formula	symmetry	system	method	theoretical E_g [eV]	observed
monoclinic SbAs₅S₃Se₆	No. 8	uniaxially strained by -1.5% along [100]	HSE06+D3(BJ)	0.86	-
cubic hafnium orthosilicate (HfSiO₄)	No. 216	ε = +2.4% along [110], all other strain components zero	HSE06	6.22	unstrained HfSiO4 (amorphous): band gap = 6.0 eV